Calculated properties

trigonal barium disilicide, uniaxial [1-100] strain of -3% by HSE06 hybrid DFT => density of states within about 0.2 eV of the Fermi level 0.205 states/eV per atom, mean Fermi velocity 6.684 10⁵ m/s
Sr2ScNbO6 (space group I4/m) by vdW-DF2 (remark: doubtful) => hole mass (harmonic mean over directions) 2.190 m_e
Y5Mo2S12 (space group C2/m) by DFT (PBEsol) => density of states within about 0.4 eV of the Fermi level 0.315 states/eV per atom
high-temperature barium metasilicate, -1.2% isotropic strain within the (100) plane by M05 => calculated band gap 7.69 eV
Fr3RbCu4 (space group Pmmm), -1% isotropic strain within the (001) plane by r²SCAN+rVV10+SOC => volume 36.8 Å³/atom
NbNiGe (space group P4/nmm) by MACE-MPA-0 (machine-learned potential) => elastic constant C44 75.26 GPa, Poisson's ratio (Hill average) 0.336
ZrNbSi2 (space group P-6m2), at 5 GPa by HSE06 hybrid DFT => calculated band gap 0.00 eV
HfIr6Sn (space group P4/mmm) by PET-OMat-S (machine-learned potential) => shear modulus (Hill average) 131.9 GPa, Young's modulus (Hill average) 335.9 GPa, elastic constant C11 375.4 GPa, elastic constant C12 188.4 GPa, elastic constant C13 182.8 GPa, elastic constant C33 361.9 GPa
MnCu14Ge (space group P4/mmm) by r2SCAN meta-GGA => bulk modulus 151 GPa
FeAg3F7 (space group Cmmm) by r2SCAN meta-GGA => lattice constant a 7.425 Å, lattice constant b 10.64 Å, lattice constant c 3.902 Å, density 5.520 g/cm³, mean distance to the nearest neighbour 2.068 Å
Zn3Ga2Se6 (space group R3), +1% isotropic strain within the (10-10) plane by DFT (PBEsol) => calculated smallest direct gap 1.132 eV
Co6NiTa2Sn2 (space group P3m1) by DFT-LDA (remark: doubtful: it includes the strain energy of another functional's geometry) => formation energy -0.07 eV/atom
IrPdGe (space group P4/nmm), (100) in-plane biaxial strain of +2%, no out-of-plane cell relaxation by DFT (PBEsol) => density of states within about 0.2 eV of the Fermi level 0.692 states/eV per atom, energy relative to the unstrained cell 15.47 meV/atom, mean in-plane stress, positive in tension 7.758 GPa
Co3AgCu4 (space group P2/m) by WC => net magnetic moment 0.59 μB/atom
In5GaSe6 (space group Cm), +1% isotropic strain within the (001) plane by optPBE-vdW => calculated band gap 0.26 eV
In4B3P7 (space group Imm2) by PET-MAD-S 1.6 (machine-learned potential) (remark: without LO-TO splitting) => highest zone-center phonon frequency 649 cm-1